Calculations on HfCl4 adsorbed on a full inhibitor layer of (3-aminopropyl)triethoxysilane (bound by APTES → SiC7H18NO2* + C2H5O*; 1.3 per nm²) on bare W(110) (1.48 nm² cell) with transition-state theory on r²SCAN+rVV10 (remark: not checked against measurements; the adsorbed precursor has a lower state, perhaps behind a barrier; the reference layer relaxed to a lower form; with estimated vibrations) yield a Arrhenius activation energy of molecular desorption (250 °C) of 0.38 eV, a log10 of the prefactor of molecular desorption in s⁻¹ (250 °C) of 16.5, a log10 of the rate constant of molecular desorption in s⁻¹ (150 °C) of 11.9 and a log10 of the rate constant of molecular desorption in s⁻¹ (250 °C) of 12.8. With transition-state theory on optB88-vdW//r²SCAN+rVV10, we obtain for Co(CO)3(NO) adsorbed on a full inhibitor layer of (dimethylamino)trimethylsilane (bound by SiMe3(NMe2) + H* → SiC3H9* + C2H7N; 2.8 per nm²), less one molecule per cell, on non-crystalline SiO2 with 4.1 surface OH groups per square nanometer (surface cell area 1.45 nm²) (remark: not checked against measurements; one patch of a glass that a learned potential made; the slab has a lower form; with estimated vibrations) a Arrhenius activation energy of molecular desorption (250 °C) of 0.62 eV, a log10 of the rate constant of molecular desorption in s⁻¹ (150 °C) of 9.4, a log10 of the rate constant of molecular desorption in s⁻¹ (250 °C) of 10.8 and a log10 of the rate constant of molecular desorption in s⁻¹ (350 °C) of 11.8. With transition-state theory on optB88-vdW//r²SCAN+rVV10, we obtain for tris(acetylacetonato)ruthenium adsorbed on a full inhibitor layer of (dimethylamino)trimethylsilane (bound by SiMe3(NMe2) → SiC5H14N* + ½ H2; 1.9 per nm²) on bare Ru(0001) (1.57 nm² cell) (remark: not checked against measurements; with estimated vibrations) a Arrhenius activation energy of molecular desorption (250 °C) of 1.09 eV, a log10 of the rate constant of molecular desorption in s⁻¹ (150 °C) of 6.5, a log10 of the rate constant of molecular desorption in s⁻¹ (250 °C) of 9.0 and a log10 of the rate constant of molecular desorption in s⁻¹ (350 °C) of 10.7. With transition-state theory on optB88-vdW//r²SCAN+rVV10, we obtain for dimethylbis(methylcyclopentadienyl)hafnium adsorbed on OH-terminated a-MoO3 (4.1 OH/nm²) as a model for molybdenum native oxide (surface cell area 1.46 nm²) (remark: not checked against measurements; one patch of a glass that a learned potential made) a Arrhenius activation energy of molecular desorption (250 °C) of 1.03 eV, a log10 of the rate constant of molecular desorption in s⁻¹ (150 °C) of 5.3, a log10 of the rate constant of molecular desorption in s⁻¹ (250 °C) of 7.6, a log10 of the rate constant of molecular desorption in s⁻¹ (350 °C) of 9.2 and a log10 of the rate constant of molecular desorption in s⁻¹ (450 °C) of 10.3.